monoclinic Sn₄Pt₃ in C2/m; DFT (PBEsol); lowest optical phonon at the zone centre (negative if imaginary) 52.99 cm⁻¹
Mn3Co in Fm-3m; PET-OMat-S (machine-learned potential); lowest optical phonon at the zone centre (negative if imaginary) 184.7 cm⁻¹
tetragonal In₂CuAgTe₄ in I4̄2m; DFT (PBEsol); lowest optical phonon at the zone centre (negative if imaginary) 36.70 cm⁻¹
BaNiAuP in P4/nmm; PET-OMat-S (machine-learned potential); lowest optical phonon at the zone centre (negative if imaginary) 30.31 cm⁻¹
BaSn5Te6 in C2/m; SevenNet-0 (machine-learned potential); lowest optical phonon at the zone centre (negative if imaginary) -30.65 cm⁻¹
monoclinic GaAuAg₂F₆ in C2/m; DFT (PBEsol); lowest optical phonon at the zone centre (negative if imaginary) 60.73 cm⁻¹
tetragonal TiZr₂Mg in P4/mmm; EAM (force field); lowest optical phonon at the zone centre (negative if imaginary) 92.38 cm⁻¹
rhombohedral VZrHf₂N₄ in R3m; PET-MAD-S 1.6 (machine-learned potential); lowest optical phonon at the zone centre (negative if imaginary) 91.64 cm⁻¹
double perovskite CaHe₂ZrF₆; DFT (PBEsol); lowest optical phonon at the zone centre (negative if imaginary) 50.85 cm⁻¹
tetragonal Sc₅Se₄S in I4/m; DFT (PBEsol); lowest optical phonon at the zone centre (negative if imaginary) 85.24 cm⁻¹
tetragonal ZrScTe in P4/nmm; PET-OMat-S (machine-learned potential); lowest optical phonon at the zone centre (negative if imaginary) 85.06 cm⁻¹
monoclinic Sr₅S₄Se in C2/m; DFT (PBEsol); lowest optical phonon at the zone centre (negative if imaginary) 78.41 cm⁻¹